First-principles data

At the BLYP level, Hf3ZrO8 in P-4m2 (+1.6% biaxial strain in the (100) plane) shows a harmonic average of the effective mass of holes over crystal directions of 1.237 m_e.